Calculations on ytterbium oxide bromide (P4/nmm) (calculated at 600 K) with r2SCAN+rVV10 yield a κ$_{L}$,a of 4.1 W/m-K, a lattice contribution to the b-axis thermal conductivity of 4.1 W/m-K and a κ$_{lat}$ (c axis) of 0.34 W/m-K.